First-principles data

formula & symmetry & case & functional & result \\
\hline
YScCr$_2$O$_8$ & I$\bar{4}$m2 & (100) surface plane, 6.9-Å-thick slab & GGA-PBEsol & near-Fermi-level density of states (DOS, window half-width ≈ 0.2 eV) 0.643 states/eV per atom; spin polarization ratio near the Fermi energy 99.52 %; highest spin magnetic moment among all atomic sites 0.784 μ_B \\
LaIrPtSi2 & P4/nmm & - & r²SCAN & near-Fermi-level density of states (DOS, window half-width ≈ 0.2 eV) 0.299 states/eV per atom \\
Mg4Sc5Al & P4/mmm & (110) surface, 7.4 Å film & HSE & near-Fermi-level density of states (DOS, window half-width ≈ 0.2 eV) 0.889 states/eV per atom \\
MgSc$_3$Pd$_2$ & P4/mmm & (110) surface plane, 4.7-Å-thick slab & r²SCAN & near-Fermi-level density of states (DOS, window half-width ≈ 0.2 eV) 0.954 states/eV per atom \\
Zr$_4$TiIn$_3$ & I4/mmm & (100) surface plane, 10.8-Å-thick slab & DFT-LDA & near-Fermi-level density of states (DOS, window half-width ≈ 0.2 eV) 1.067 states/eV per atom \\
PtCuGa4 & P4/mmm & (101) surface, 10.1 Å film & WC & near-Fermi-level density of states (DOS, window half-width ≈ 0.2 eV) 0.387 states/eV per atom \\
Zr3GeO & Cmcm & (100) surface, 3.5 Å film & HSE & near-Fermi-level density of states (DOS, window half-width ≈ 0.2 eV) 0.370 states/eV per atom \\
ZrSeTe & P2$_1$/m & 2D slab, 1-layer-thick film & optB88-vdW & near-Fermi-level density of states (DOS, window half-width ≈ 0.2 eV) 0.168 states/eV per atom \\